MgPd3B (space group P4/mbm)
functional: DFT-r2SCAN
ρλ product along the least favorable axis: 16.7 ×10⁻¹⁶ Ω m²

Ca2GaNbO6 (space group C2/m)
functional: DFT-r2SCAN
calculated smallest direct gap: 4.01 eV

Cs2BeTe2 (space group Ibam)
functional: r2SCAN+rVV10
zz component of the Cs electric-field-gradient tensor in its principal axis system: -4.64 ×10²¹ V/m²
EFG asymmetry parameter η at the Cs site: 0.66
magnitude of the Cs quadrupole coupling constant: 0.385 MHz
highest Cs NQR frequency: 0.079 MHz
zz component of the Be electric-field-gradient tensor in its principal axis system: 0.05 ×10²¹ V/m²
EFG asymmetry parameter η at the Be site: 0.93

NaInGeSe4 (space group I-4)
functional: r2SCAN+rVV10
volume per atom: 27.5 Å3/atom

YRu2Zn2B (space group P4/mmm)
functional: DFT-r2SCAN
zz component of the Y electric-field-gradient tensor in its principal axis system: -9.25 ×10²¹ V/m²
EFG asymmetry parameter η at the Y site: 0.00
zz component of the Ru electric-field-gradient tensor in its principal axis system: 12.0 ×10²¹ V/m²
EFG asymmetry parameter η at the Ru site: 0.46
magnitude of the Ru quadrupole coupling constant: 133 MHz
highest Ru NQR frequency: 38.5 MHz

MgZr5P6 (space group C2/m)
functional: DFT-r2SCAN
remark: metallic, and in good metals electrons carry most of the heat
bulk-to-shear modulus ratio: 1.65
longitudinal wave speed cL: 6.82 km s⁻¹
shear wave velocity: 3.95 km s⁻¹
average acoustic velocity: 4.38 km s⁻¹
θ_Debye: 492 K
κph,min: 1.2 W m⁻¹ K⁻¹

TlBi2MnO6 (space group P1)
functional: r2SCAN+U
calculated band gap: 1.25 eV

Cr5Rh6Zn (space group Immm)
functional: DFT-r2SCAN
zz component of the Zn electric-field-gradient tensor in its principal axis system: -1.00 ×10²¹ V/m²
EFG asymmetry parameter η at the Zn site: 0.80
magnitude of the Zn quadrupole coupling constant: 2.96 MHz
highest Zn NQR frequency: 0.808 MHz